Au5Cu4, (001)-cut slab, about 7 Å thick, with Li for the outermost Au by PBEsol => mean nearest-neighbour (NN) spacing 2.546 Å, thickness between the outermost atoms 5.418 Å
Sr2TeBr2 (P-3m1), (11-20)-oriented surface, 7.1 Å film by r2SCAN => calculated bandgap 2.73 eV
HgZn2Te3 (Cm), Bi atom occupying a Te lattice site (site 1 of 6), 1 in 18 by r2SCAN => energy of substitution 1.59 eV
Y2ScInN4 (Cmmm), neutral In vacancy, 32-atom cell by r2SCAN (remark: doubtful: the moment doesn't fit the electron count, so bands are partly filled on this k-mesh) => net μ_spin per cell 2.382 μB, largest atomic spin magnetic moment 0.281 μB
cadmium oxide (CdO) (Pmmn), neutral O vacancy (site 1 of 2), 24-atom cell by revTPSS => calculated widest band gap in the vicinity of the Fermi level 0.270 eV, calculated E_LUMO − E_HOMO 0.270 eV; vs experiment: CdO (Fm-3m): optical gap 2.29 eV (polycrystal, direct, Burstein-shifted, electron concentration 0.9 to 1.6e20 cm-3, photocurrent quantum yield spectra)
WGe2 (I4/mmm), Pt substituting for W, 1 in 9 by revTPSS (remark: doubtful: it includes the strain energy of another functional's geometry) => energy of substitution 0.92 eV
alumina (Al2O3) (P63/mmc), (10-10)-oriented surface, 7.8 Å film by HSE06 => mean nearest-neighbour (NN) spacing 1.816 Å, slab thickness between the outermost nuclei 6.819 Å, shortest interatomic distance d_min 1.691 Å
Ba2MgAu (R3m), (11-20)-oriented surface, 19.0 Å film by HISS (remark: doubtful: it includes the strain energy of another functional's geometry) => surface formation energy 0.43 J/m^2
Cd4S3Se (P-4m2), neutral Se vacancy, 32-atom cell by r²SCAN+D4 => calculated widest band gap in the vicinity of the Fermi level 1.696 eV, calculated E_LUMO − E_HOMO 1.696 eV
NaLiMnI2Br2 (C2) by vdW-DF-C09 (remark: doubtful) => electron effective mass 8.89 m0
Nb5Te4 (I4/m), (101)-oriented surface, 3.4 Å film by HSE06 (remark: doubtful: it includes the strain energy of another functional's geometry) => surface formation energy 1.10 J/m^2
Cd3InGaO6 (R3m), N atom occupying an O lattice site (site 5 of 6), 16.7% N by TPSS (remark: doubtful: differences from other cells or methods may come from unequal k-meshes, smearings or other settings) => largest atomic spin magnetic moment 0.606 μB
Y4Zn3Al (Pmmm), neutral C in an interstitial position, 32-atom cell by r2SCAN => electronic density of states near the Fermi level (within about 0.4 eV) 0.684 states/eV per atom
MnFeCu2Te4 (P-42m) by r2SCAN (remark: not the ground state) => magnetic moment per atom 0.89 μB per atom
Ba2Se3 (I41md), (110)-oriented surface, 10.7 Å film by rev-vdW-DF2 (remark: doubtful: it includes the strain energy of another functional's geometry) => surface formation energy 0.48 J/m^2
epsilon-Fe5Al8 by BEEF-vdW (remark: doubtful: it includes the strain energy of another functional's geometry) => formation energy from the elements -0.28 eV/atom